Q: What does r2SCAN give for rhombohedral ordered LiTa0.25Nb0.75O3 (space group R3) (at 300 K)?
A: The κ_lat is 3.7 W/(m·K), the lattice thermal conductivity κ_l in the absence of isotopic disorder is 3.7 W/(m·K), the lattice thermal conductivity at a grain size of 100 nm is 3.0 W/(m·K), the lattice thermal diffusivity (D_lat) is 1.2 mm²/s, the heat capacity at constant volume (C_v) is 2.97 MJ/(m³ K) and the heat-capacity-weighted anharmonic phonon linewidth as a percentage of frequency is 2.9.

Task: estimate the r2SCAN result for rhombohedral BaSr2(PO4)2 (space group R-3m) (at 300 K).
Answer: wavenumber below which vibrational modes carry 50% of the heat current 56 1/cm and wavenumber below which vibrational modes carry 90% of the heat current 185 1/cm